Simulation summary

At the DFT-r2SCAN level, interstitial tin (Sn_i) diffusion in zinc blende GaP in No. 216 (path: the lowest for long-range travel, charge +2) (remark: not checked against measurements) shows a migration barrier of 1.29 eV.